ZnBe$_{3}$O$_{4}$ in #121
functional: DFT-PBEsol
calculated minimum direct band gap: 4.349 eV

Hf3Ge3N8 in R3
functional: GLLB-SC
calculated minimum direct band gap: 2.498 eV